Computed values

Formula  Symmetry  Method  Remark  Magnetization M [μB/atom]
Zr2Si3  Fmmm  r2SCAN  -  0.0
LiGaCl4  P21/c  r2SCAN  -  0.0
TiPd5Si  P4/mmm  PBEsol  -  0.0
Pd7CdAs2  I4/mmm  r2SCAN  -  0.0
YAgS2  R3m  HSE06+D3  -  0.0
LaSc3Nb4(PO4)8(SO4)4  P1  r2SCANh  -  0.0
Nb2BN  Cmcm  r2SCAN  -  0.0
Ni3Ir2  C2/m  r2SCAN  the magnetic order is undecided  0.2
V2N  P42/mnm  r2SCAN  the magnetic order is undecided  0.0
W5SiB18  P3m1  r2SCAN  -  0.0
Ni2Pt  I41/amd  r2SCAN  -  0.7
Sr2ZnS3  Pnma  r2SCAN+rVV10  -  0.0
Ru5Pt  Cmmm  r2SCAN  -  0.0
ReOs3  P63/mmc  r2SCAN  -  0.0
Ni7InS16  R-3  r2SCAN  -  0.1
Ba3Bi2Se6  C2/m  r2SCAN  -  0.0